First-principles data

r2SCAN with HSE06 band edges predicts that interstitial W in HfZrO4 (P-1) (an ordered alloy) (remark: a lower state may be missing; such peaks were too low in GaN) has a vertical emission energy for radiative hole capture by the +2 state of 2.21 eV.
r2SCAN with HSE06 band edges predicts that Cu_{Zr} in monoclinic ZrO2 (remark: such peaks were too low in GaN; this method missed its lab check on levels) has a luminescence band maximum for radiative capture of an electron by the defect with charge -1 of 2.36 eV.
r2SCAN with HSE06 band edges predicts that Gd_{Si} in 3C-SiC (F-43m) (remark: such peaks were too low in GaN; this method missed its lab check on levels) has a vertical emission energy for radiative hole capture by the -1 state of 0.80 eV.
r2SCAN with HSE06 band edges predicts that P_{i} in Pb2ZrTiO6 (R3m) (remark: a lower state may be missing; such peaks were too low in GaN) has a luminescence band maximum for radiative capture of an electron by the defect with charge +4 of 0.80 eV.
r2SCAN with HSE06 band edges + a polaron self-interaction correction predicts that Na_{i} in ScAl7N8 (Cm) (an ordered alloy) (remark: a lower state may be missing; such peaks were too low in GaN) has a vertical emission energy for radiative hole capture by the 0 state of 4.16 eV.
r2SCAN with HSE06 band edges predicts that Au_{i} in alpha-Al2O3 (remark: a lower state may be missing; the carriers may be the host's own; the guest may have taken a host atom's site; such peaks were too low in GaN) has a luminescence band maximum for radiative capture of an electron by the defect with charge +2 of 3.45 eV.
r2SCAN+rVV10 with HSE06 band edges predicts that Cr_{Al} in cubic AlSb (remark: such peaks were too low in GaN; this method missed its lab check on levels) has a luminescence band maximum for radiative capture of an electron by the defect with charge 0 of 0.80 eV.
r2SCAN with HSE06 band edges gives a vanadium substitutional on hafnium in baddeleyite-type HfO2 (remark: such peaks were too low in GaN; this method missed its lab check on levels) a luminescence band maximum for radiative capture of an electron by the defect with charge 0 of 1.97 eV.